Formula & Symmetry & Case & Method & Work function Φ [eV] \\
\hline
W2Mo & Cmcm & (001) surface, 11.1 Å film & DFT (PBEsol) & 4.76 \\
(100) Pt8Al surface & I4/mmm, #139 & 8.3 Å thick layer & DFT (PBEsol) & 5.31 \\